First-principles data

compound & space group & case & theory & V/N [A^3/atom] \\
\hline
rhombohedral Be$_2$Zn$_3$S$_2$Se$_3$ & R3m & - & PET-OMat-S (machine-learned potential) & 20 \\
tetragonal CaMgSe$_2$ & P4/mmm & (100) biaxial strain, ε = -1.5% & DFT-PBEsol & 22 \\
tetragonal Zr$_4$AgAl$_3$ & I4/mmm & - & DFT-HSE06 & 19 \\
cubic ScHfMo$_4$ & F$\bar{4}$3m & - & DFT (LDA) & 17 \\
tetragonal SnSi$_2$ & I$\bar{4}$m2 & (001) biaxial strain, ε = -2% & GFN1-xTB (tight binding) & 25 \\
rhombohedral Cd$_2$HgBe$_2$S$_5$ & R3m & - & DFT-PBEsol & 20 \\
orthorhombic WRu$_3$N$_4$ & Cmm2 & - & PET-OMat-S (machine-learned potential) & 12 \\
trigonal In$_3$Al$_3$NP$_5$ & P3m1 & under uniaxial strain of +0.5% in the [1$\bar{1}$00] direction & r2SCANh & 21 \\
trigonal PtPd$_2$ & P$\bar{3}$m1 & (0001) biaxial strain, ε = +2% & HSE12s & 15 \\
rhombohedral ordered ScTe$_{0.5}$Se$_{0.5}$ & R$\bar{3}$m & - & PET-OMat-S (machine-learned potential) & 23 \\
monoclinic HgZnSeS & Cc & under uniaxial strain of +2.4% in the [010] direction & Stillinger-Weber (force field) & 24 \\
LaAg3Zn & Cm & - & r2SCAN+SOC & 21 \\